Simulation summary

We ran r2SCAN with HSE06 band edges on Eu substituting for Ca (EuCa) in sarabauite (CaSb10O10S6) (remark: The perfect crystal gains by a distortion that a defect or a carrier set off in another calculation, so it is probably unstable at 0 K, and these numbers are for the undistorted form) and found that its emission width at 300 K (hole capture at charge 0) is 0.29 eV. When the O vacancy (VO) in tetragonal yttrium oxide fluoride (P4/nmm) is calculated with r2SCAN with HSE06 band edges (remark: further charges may be stable), the emission width at 300 K (hole capture at charge +1) is 0.78 eV. We ran r2SCAN with HSE06 band edges on C on S's site in Al2CS (I-42d) (remark: further charges may be stable) and found that its emission width at 300 K (hole capture at charge -2) is 0.39 eV. When I on Te's site in marcasite-type RuTe2 (Pnnm) is calculated with r2SCAN with HSE06 band edges, the emission width at 300 K (hole capture at charge 0) is 0.22 eV. We ran r2SCAN with HSE06 band edges on Sr substituting for Ag (Sr(Ag)) in AgZnVO4 (silver zinc vanadium oxide) (I-4) (remark: further charges may be stable) and found that its emission width at 300 K (hole capture at charge 0) is 0.55 eV. We ran r2SCAN+rVV10 with HSE06 band edges on H substituting for S (HS) in 2H-moly disulfide (P6_3/mmc) and found that its emission width at 300 K (hole capture at charge -1) is 0.18 eV. When Cl on S's site in BaPd2S4 (P21/m) (site 2e at 0.8 0.25 0.51) is calculated with r2SCAN with HSE06 band edges, the emission width at 300 K (electron capture at charge +1) is 0.37 eV. We ran r2SCAN with HSE06 band edges on Be vacancy in BeGeAs2 (I-42d) (remark: further charges may be stable) and found that its emission width at 300 K (electron capture at charge -1) is 0.25 eV.